Computed values

Ca2RhIn3 [P63/mmc], neutral Rh-site vacancy (V(Rh)), 36-atom cell, from the pure elements | r2SCAN | formation energy: 2.00 eV
gallium niobate (GaNbO4) [Pnc2], (110) slab, 8.5 Å film | TASK | electron affinity: 4.43 eV
WIr7 [Fm-3m], neutral W-on-Ir antisite defect (W(Ir)) (next to 12 Ir), 32-atom cell, W-rich | OFR2 (remark: doubtful) | formation energy: -1.20 eV
Ti2Co3Ir3 [R-3m] | HSE06 | calculated band gap: 0.00 eV
FeCo3Ni8(10-10) slab [P-31m], 7.4 Å film | GAM | work function: 4.24 eV
MgPt6Pd [Fm-3m], neutral Pt-site vacancy (V(Pt)), 32-atom cell, from the pure elements | PBEsol (remark: doubtful) | formation energy: 1.74 eV
Ti2FePt(110) slab [P4/mmm], 4.0 Å film | mBEEF | work function: 4.40 eV
MgSc2O [R3m] | r2SCAN | lattice constant a: 3.225 Å | lattice constant c: 23.17 Å | density: 3.110 g/cm³ | mean distance to the nearest neighbour: 2.467 Å | shortest distance between two atoms: 2.207 Å
Cu2GeS2Se(010) slab [Imm2], 11.2 Å film | PBEsol | surface energy: 0.43 J/m²
V5Cr4 [I4/mmm] | PBEsol | formation energy: -0.07 eV per atom
Sc3Pt2Ga3, (10-10) slab, about 12 Å thick (on the ordered crystal's own axes), with Ir for the outermost Pt | rev-vdW-DF2 | density of states within about 0.2 eV of the Fermi level: 0.582 states/eV per atom
MoIr2Al8 [Immm] | r2SCAN | density of states within about 0.4 eV of the Fermi level: 0.234 states/eV per atom